First-principles data

r2SCAN+D3(BJ) run on PtTiS2Se2 (space group Pm) finished: formation energy = -0.91 eV/atom
r2SCAN meta-GGA run on Ga2RuLi (space group Fm-3m) (remark: doubtful: it includes the strain energy of another functional's geometry) finished: formation energy = -0.37 eV/atom